Computed values

formula & symmetry & case & functional & atomic volume [Å3/atom] \\
\hline
YCrF6 & R-3 & -1.5% biaxial strain in the (0001) plane & PET-OMat-S (machine-learned potential) & 17.1 \\